Computed values

crystal, symmetry, case, theory, result
CuZn3InS5, P1, -, r2SCAN, density 4.39 g/cm³; energy above competing phases 11 meV/atom; cohesive energy 3.37 eV/atom
(001) tetragonal BiZr2O2 surface, No. 139, -, r2SCAN+rVV10, surface energy 1.17 J/m²
BiPd2Te3, P-3m1, (0001) surface, r2SCAN, adsorption energy of O by r2SCAN 1.58 eV; adsorption energy of CO by r2SCAN -0.06 eV; adsorption energy of O less that of CO by r2SCAN 1.644 eV
monoclinic LaMg3Rh, No. 11, -, r2SCAN, formation energy -0.37 eV per atom
orthorhombic SrLaAuS3, No. 63, -, HSE06, calculated band gap 2.54 eV
(130) orthorhombic LaGeSb surface, No. 63, -, r2SCAN, work function 3.66 eV
tetragonal YZrSn, No. 139, -, r2SCAN, net magnetic moment 0.51 μB per atom
orthorhombic (NO2)7Sb8(PO2)F48, No. 71, -, optB86b-vdW, net magnetic moment 0.00 μB per atom